DFT results

* cubic TaCo₂Al (space group #225): DFT-HSE06 (remark: doubtful: it includes the strain energy of another functional's geometry) enthalpy of formation -0.6 eV atom⁻¹
* rhombohedral Sn₇S₂Se₂Te₃ (space group #166), +2.4% biaxial strain parallel to (0001), zero out-of-plane strain: DFT-r2SCAN mean nearest-neighbour (NN) spacing 3.068 Å, d_min(S–first shell) 2.991 Å, longest S–neighbour distance in the first coordination sphere 3.002 Å